Within LC-ωPBE, Ag₃K₂LiO₈V₂ (P4̄) (+2% equibiaxial strain in (001)) is found to have a computed band gap of 8.4 eV.

Within PBEsol+DMFT, Mn₆S₄SeTe (Cm) (+1.5% axial strain in the [001] direction) (remark: not the ground state) is found to have a computed band gap of 2.4 eV.